SrMgAl [C2/m]; r2SCAN; reflectivity at 450 nm: 61 %; reflectivity at 550 nm: 59 %; reflectivity at 633 nm: 61 %; reflectivity at 650 nm: 62 %
Mg2NiCu [P4/mmm]; r2SCAN; reflectivity at 450 nm: 66 %; reflectivity at 550 nm: 61 %; reflectivity at 633 nm: 61 %; reflectivity at 650 nm: 62 %
Sr2Rh3Si [R-3m]; r2SCAN; reflectivity at 450 nm: 52 %; reflectivity at 550 nm: 59 %; reflectivity at 633 nm: 58 %; reflectivity at 650 nm: 58 %
Hf$_4$SiN$_3$ [P6$_3$/mmc]; r2SCAN; reflectivity at 450 nm: 72 %; reflectivity at 550 nm: 69 %; reflectivity at 633 nm: 66 %; reflectivity at 650 nm: 66 %
LaRuIn5 [P4/mmm]; r2SCAN; reflectivity at 450 nm: 58 %; reflectivity at 550 nm: 57 %; reflectivity at 633 nm: 53 %; reflectivity at 650 nm: 52 %
Mg2Rh5B2Sb [P4/mbm]; r2SCAN; reflectivity at 450 nm: 48 %; reflectivity at 550 nm: 49 %; reflectivity at 633 nm: 50 %; reflectivity at 650 nm: 49 %
Ca$_2$RhSi$_3$ [Fmmm]; r2SCAN; reflectivity at 450 nm: 37 %; reflectivity at 550 nm: 44 %; reflectivity at 633 nm: 47 %; reflectivity at 650 nm: 47 %
Zr$_6$Co$_2$Ag [Immm]; r2SCAN; reflectivity at 450 nm: 52 %; reflectivity at 550 nm: 54 %; reflectivity at 633 nm: 57 %; reflectivity at 650 nm: 58 %
BaAu$_4$Sn [Cmcm]; r2SCAN; reflectivity at 450 nm: 49 %; reflectivity at 550 nm: 58 %; reflectivity at 633 nm: 63 %; reflectivity at 650 nm: 63 %
MgInAl [C2/m]; r2SCAN; reflectivity at 450 nm: 89 %; reflectivity at 550 nm: 89 %; reflectivity at 633 nm: 88 %; reflectivity at 650 nm: 88 %
Y$_5$RhGa$_2$ [Pbam]; r2SCAN; reflectivity at 450 nm: 42 %; reflectivity at 550 nm: 53 %; reflectivity at 633 nm: 55 %; reflectivity at 650 nm: 54 %
YRh4ZnGa2 [P4/mmm]; r2SCAN; reflectivity at 450 nm: 45 %; reflectivity at 550 nm: 54 %; reflectivity at 633 nm: 49 %; reflectivity at 650 nm: 49 %
ZrPdAl2 [Pnma]; r2SCAN; reflectivity at 450 nm: 54 %; reflectivity at 550 nm: 56 %; reflectivity at 633 nm: 58 %; reflectivity at 650 nm: 59 %
Y$_3$Pd$_5$Al [Imma]; r2SCAN; reflectivity at 450 nm: 44 %; reflectivity at 550 nm: 51 %; reflectivity at 633 nm: 56 %; reflectivity at 650 nm: 57 %
FeCoIr3 [R3m]; r2SCAN; reflectivity at 450 nm: 66 %; reflectivity at 550 nm: 71 %; reflectivity at 633 nm: 75 %; reflectivity at 650 nm: 75 %
TiW [P21/m]; r2SCAN; reflectivity at 450 nm: 51 %; reflectivity at 550 nm: 51 %; reflectivity at 633 nm: 52 %; reflectivity at 650 nm: 53 %
FeCo [Imma]; r2SCAN; reflectivity at 450 nm: 49 %; reflectivity at 550 nm: 49 %; reflectivity at 633 nm: 51 %; reflectivity at 650 nm: 51 %
Ca$_3$ZnGa [Cmcm]; r2SCAN; reflectivity at 450 nm: 48 %; reflectivity at 550 nm: 60 %; reflectivity at 633 nm: 68 %; reflectivity at 650 nm: 69 %
YSc5S6 [C2/m]; r2SCAN; reflectivity at 450 nm: 24 %; reflectivity at 550 nm: 67 %; reflectivity at 633 nm: 79 %; reflectivity at 650 nm: 81 %
Ti$_3$Ta$_2$NbC$_6$ [C2/m]; r2SCAN; reflectivity at 450 nm: 40 %; reflectivity at 550 nm: 32 %; reflectivity at 633 nm: 31 %; reflectivity at 650 nm: 32 %
Sc$_2$Mg$_2$CuAuZn$_2$ [P-4m2]; r2SCAN; reflectivity at 450 nm: 34 %; reflectivity at 550 nm: 42 %; reflectivity at 633 nm: 55 %; reflectivity at 650 nm: 59 %
Y$_2$Ir$_5$B$_4$ [Fmmm]; r2SCAN; reflectivity at 450 nm: 48 %; reflectivity at 550 nm: 49 %; reflectivity at 633 nm: 50 %; reflectivity at 650 nm: 50 %
La$_4$CoSnSb [Cmcm]; r2SCAN; reflectivity at 450 nm: 40 %; reflectivity at 550 nm: 46 %; reflectivity at 633 nm: 44 %; reflectivity at 650 nm: 44 %
Ba2AuZn6Al [C2/m]; r2SCAN; reflectivity at 450 nm: 58 %; reflectivity at 550 nm: 60 %; reflectivity at 633 nm: 65 %; reflectivity at 650 nm: 65 %
Ba$_2$Zr$_6$O$_{13}$ [C2/m]; r2SCAN; reflectivity at 450 nm: 14 %; reflectivity at 550 nm: 11 %; reflectivity at 633 nm: 12 %; reflectivity at 650 nm: 13 %
Mg8PdCu2 [Immm]; r2SCAN; reflectivity at 450 nm: 74 %; reflectivity at 550 nm: 74 %; reflectivity at 633 nm: 63 %; reflectivity at 650 nm: 62 %
YMgRu [P-62m]; r2SCAN; reflectivity at 450 nm: 64 %; reflectivity at 550 nm: 62 %; reflectivity at 633 nm: 62 %; reflectivity at 650 nm: 61 %
SrCaPd$_4$Sn$_2$ [P-6m2]; r2SCAN; reflectivity at 450 nm: 32 %; reflectivity at 550 nm: 45 %; reflectivity at 633 nm: 57 %; reflectivity at 650 nm: 59 %
Fe$_6$ZnGe$_6$ [P6/mmm]; r2SCAN; reflectivity at 450 nm: 52 %; reflectivity at 550 nm: 55 %; reflectivity at 633 nm: 55 %; reflectivity at 650 nm: 56 %
Sr$_2$NiIr$_3$As$_4$ [P-4m2]; r2SCAN; reflectivity at 450 nm: 41 %; reflectivity at 550 nm: 43 %; reflectivity at 633 nm: 51 %; reflectivity at 650 nm: 53 %
CaCoSi [P4/nmm]; r²SCAN+rVV10; reflectivity at 450 nm: 31 %; reflectivity at 550 nm: 41 %; reflectivity at 633 nm: 52 %; reflectivity at 650 nm: 54 %
Ca$_2$Pd$_4$AuGa$_3$ [P-4m2]; r2SCAN; reflectivity at 450 nm: 52 %; reflectivity at 550 nm: 64 %; reflectivity at 633 nm: 69 %; reflectivity at 650 nm: 69 %